Computed values

formula  space group  functional  remark  alloy formation enthalpy from the R3 parent compounds LaAl$_2$GaO$_6$ and LaSc$_2$GaO$_6$ [meV/atom]
AlGaLaO$_6$Sc  #146  AM05  doubtful: it includes the strain energy of another functional's geometry  -37.33